Simulation summary

[r2SCAN+rVV10] slab model of the monoclinic ZrO₂ (001) surface (P21/c, free-standing, 6 cation layers), NH₃ coverage of 1 per 27 Å² on each side (remark: not checked against measurements; sensitive to the arrangement of H): unsigned vacuum potential jump ΔV_vac between opposite faces = 0.00 eV, IE shift vs. bare film (from bulk E_v, avg. of both faces) = -1.11 eV
[PBEsol on r2SCAN+rVV10 geometries] a free-standing (111) film of 5 cation layers cut from monoclinic (P21/c) HfO2, with 1 HCl taken up on each face per 49 Å² cell (remark: not checked against measurements; sensitive to the arrangement of H): unsigned vacuum potential jump ΔV_vac between opposite faces = 0.00 eV
[r2SCAN on r2SCAN+rVV10 geometries] a free-standing (111) film of 5 cation layers cut from non-polar orthorhombic (Pbcn) Hf0.5Zr0.5O2, indexed on a 4.9 × 5.7 × 5.2 Å cell, Hf and Zr in alternate planes, with 2 H2O taken up on each face per 48 Å² cell (remark: not checked against measurements; sensitive to the arrangement of H): unsigned vacuum potential jump ΔV_vac between opposite faces = 0.17 eV
[LDA on r2SCAN+rVV10 geometries] free-standing α-Ga₂O₃(0001) slab (corundum, R3̄c) with 6 cation layers, orientation given for a 5.0 × 5.0 × 13.4 Å bulk cell, each surface carrying 1 adsorbed HF per 22 Å² (remark: not checked against measurements; sensitive to the arrangement of H): unsigned vacuum potential jump ΔV_vac between opposite faces = 0.00 eV
[r2SCAN on r2SCAN+rVV10 geometries] unsupported (101̄0) nanosheet of 6 cation layers taken from the wurtzite polymorph of AlN (P6_3mc), 2×1 in-plane cell, uptake of 3 H₂O per face per 31 Å² (remark: not checked against measurements; some molecules are loosely bound and turn easily; sensitive to the arrangement of H): unsigned vacuum potential jump ΔV_vac between opposite faces = 0.00 eV
[PBEsol on r2SCAN+rVV10 geometries] a free-standing (100) film of 6 cation layers cut from rutile (P42/mnm) TiO2, 2×2 cell, with 5 H2O taken up on each face per 54 Å² cell (remark: not checked against measurements; some molecules are loosely bound and turn easily; sensitive to the arrangement of H): unsigned vacuum potential jump ΔV_vac between opposite faces = 0.01 eV
[LDA on r2SCAN+rVV10 geometries] a free-standing (111) film of 5 cation layers cut from cubic (fluorite, Fm-3m) CeO2, with 1 NH3 taken up on each face per 51 Å² cell (remark: not checked against measurements; sensitive to the arrangement of H): unsigned vacuum potential jump ΔV_vac between opposite faces = 0.00 eV
[r2SCAN on r2SCAN+rVV10 geometries] free-standing α-Al₂O₃(101̄0) slab (corundum, R3̄c) with 12 cation layers, orientation given for a 4.8 × 4.8 × 13.0 Å bulk cell, each surface carrying 9 adsorbed H₂O per 62 Å² (remark: not checked against measurements; some molecules are loosely bound and turn easily; sensitive to the arrangement of H): unsigned vacuum potential jump ΔV_vac between opposite faces = 0.01 eV
[PBEsol on r2SCAN+rVV10 geometries] unsupported 6-cation-layer slab model of the rutile (P42/mnm) SnO₂ (100) surface, 2×1 in-plane cell, uptake of 2 HCl per face per 30 Å² (remark: not checked against measurements; sensitive to the arrangement of H): unsigned vacuum potential jump ΔV_vac between opposite faces = 0.00 eV